First-principles data

| Compound | System | Functional | Remark | Decadic logarithm of the ZPVE-corrected rate constant of the reverse reaction in s⁻¹ at 125 °C | Decadic logarithm of the ZPVE-corrected rate constant of the reverse reaction in s⁻¹ at 400 °C |
|---|---|---|---|---|---|
| O₂Si≡Si• centre near the SiO$_{2}$/Si(110) interface | 1.4 Å into the amorphous SiO2 from interface 1, total charge 0, reaction: Si-F + H2O → Si-OH + HF | r2SCAN+rVV10 + transition-state theory with a kT/h prefactor | one path at one site in one model; a route with other bond changes is lower; the products have a lower arrangement; not checked against measurements | 4.8 | 8.4 |
| dangling bond on a Ge atom back-bonded to two Ge and one Si, near the interface between SiO$_{2}$ and unstrained Si$_{0.25}$Ge$_{0.75}$(001) | 0.5 Å into the Si0.25Ge0.75 from interface 2, total charge 0, reaction: Ge• + H2O → Ge-OH + H | LC-ωPBE + transition-state theory with a kT/h prefactor | one path at one site in one model; the bonds that change differ from those named; the released atom ends up bonded, not free; may include a change elsewhere in the stack; not checked against measurements | -0.2 | 5.4 |
| a Si dangling bond (backed by one Ge, one O and one Si) near the interface of HfO2/SiO2 on Si0.75Ge0.25(001) strained to Si | 0.6 Å into the Si0.75Ge0.25 from interface 1, the upper (001) face of Si0.75Ge0.25 against SiO2, total charge -1, reaction: Si-H → bare Si + H in a nearby bond | HISS + transition-state theory with a kT/h prefactor | one path at one site in one model; the bonds that change differ from those named; the same calculation in HSE06 missed its lab check | 6.6 | 9.4 |
| an N vacancy near the interface of pseudomorphic Al0.25Ga0.75N on GaN(0001) | 4.2 Å into the GaN from interface 1, the Ga face, (0001), of GaN against Al0.25Ga0.75N, total charge +2, reaction: H in the N vacancy → the vacancy + H on a nearby anion | HSE06 + transition-state theory with a kT/h prefactor | one path at one site in one model; the products have a lower arrangement; not checked against measurements | 3.4 | 7.5 |
| regular Si-O bond near the interface of HfO2/nitrided SiO2 on Si(001) | 1.4 Å into the amorphous SiO2 from interface 2, the first interface of SiO2 with HfO2, total charge 0, reaction: Si-O + H2 → Si-H + H-O | HISS + transition-state theory with a kT/h prefactor | one path at one site in one model; an end point may not be fully relaxed; not checked against measurements | 6.5 | 9.3 |
| near-interface Si dangling bond with three Si back-bonds at HfO$_{2}$/Si(001) | 0.6 Å into the Si from interface 1, the upper (001) face of Si against HfO2, total charge 0, reaction: Si• + HCl → Si-Cl + H | LC-ωPBE + transition-state theory with a kT/h prefactor | one path at one site in one model; the bonds that change differ from those named; the released atom ends up bonded, not free; not checked against measurements | -7.7 | 1.0 |
| vacant O site near the boundary between non-crystalline ZrO$_{2}$ and non-crystalline Al$_{2}$O$_{3}$ | 0.6 Å into the amorphous ZrO2 from interface 1, total charge 0, reaction: the O vacancy + H2 → 2 H on its cations | HISS + transition-state theory with a kT/h prefactor | one path at one site in one model; the H2 is bound to the site; an end point may not be fully relaxed; more than one step, with one saddle converged; not checked against measurements | -3.3 | 3.5 |
| near-interfacial oxygen vacancy in the Al$_{2}$O$_{3}$/GaN(0001) system | 2.7 Å into the amorphous Al2O3 from interface 1, the Ga face, (0001), of GaN against Al2O3, total charge +2, reaction: H in the O vacancy + H on a nearby anion → the vacancy + H2 | r2SCAN + transition-state theory with a kT/h prefactor | one path at one site in one model; not checked against measurements | 6.0 | 9.0 |
| O vacancy near the interface of SiO$_{2}$ on a Si$_{0.75}$Ge$_{0.25}$(001) layer strained to the Si lattice | 5.7 Å into the amorphous SiO2 from interface 1, total charge 0, reaction: Si-Si + a free H atom → Si• + H-Si, or a bridge of H | r2SCAN+rVV10 + transition-state theory with a kT/h prefactor | one path at one site in one model; not checked against measurements | -5.4 | 2.3 |
| a Si dangling bond (backed by one Ge, one O and one Si) near the interface of HfO2/SiO2 on Si0.5Ge0.5(001) strained to Si | 0.7 Å into the Si0.5Ge0.5 from interface 1, the upper (001) face of Si0.5Ge0.5 against SiO2, total charge +1, reaction: Si-H → bare Si + H in a nearby bond | HSE06 + transition-state theory with a kT/h prefactor | one path at one site in one model; this method missed its lab check | 3.4 | 7.5 |
| Ge dangling bond backed by two Si and one Ge near the interface of SiO$_{2}$ on relaxed Si$_{0.5}$Ge$_{0.5}$(001) | 0.9 Å into the Si0.5Ge0.5 from interface 1, total charge 0, reaction: Ge-H → bare Ge + H in a nearby bond | HISS + transition-state theory with a kT/h prefactor | one path at one site in one model; the products have a lower arrangement; the same calculation in HSE06 missed its lab check | 8.5 | 10.5 |
| threefold-coordinated In atom (two As neighbors, one O neighbor, one dangling bond) near the HfO$_{2}$/In-terminated InAs(001) interface | 0.3 Å into the InAs from interface 1, the upper cation-terminated (001) face of InAs against HfO2, total charge 0, reaction: In• + NH3 → In-NH2 + H | r2SCAN+rVV10 + transition-state theory with a kT/h prefactor | one path at one site in one model; the released atom ends up bonded, not free; not checked against measurements | 2.5 | 7.0 |
| V_O near the SiO$_{2}$/polar-face 4H-SiC interface (model 3) | 1.9 Å into the amorphous SiO2 from interface 1, the Si face, (0001), of 4H-SiC against SiO2, total charge 0, reaction: Si-Si + H2 → Si-H + H-Si | HISS + transition-state theory with a kT/h prefactor | one path at one site in one model; not checked against measurements | -22.9 | -8.0 |
| DB_As (back bonds to two Ga and one In) near the interface of Al$_{2}$O$_{3}$ with (110)-oriented In$_{0.5}$Ga$_{0.5}$As | 1.0 Å into the In0.5Ga0.5As from interface 1, the upper (110) face of In0.5Ga0.5As against Al2O3, total charge 0, reaction: As• + NH3 → As-NH2 + H | LC-ωPBE + transition-state theory with a kT/h prefactor | one path at one site in one model; the released atom ends up bonded, not free; an end point may not be fully relaxed; more than one step, with one saddle converged; not checked against measurements | -0.2 | 5.4 |
| vacant O site near the boundary between non-crystalline HfO$_{2}$ and non-crystalline SiO$_{2}$ | 0.6 Å into the amorphous HfO2 from interface 2, total charge +2, reaction: H in the O vacancy + H on a nearby anion → the vacancy + H2 | r2SCAN + transition-state theory with a kT/h prefactor | one path at one site in one model; may include a change elsewhere in the stack; an end point may not be fully relaxed; the products have a lower arrangement; not checked against measurements | 0.0 | 5.5 |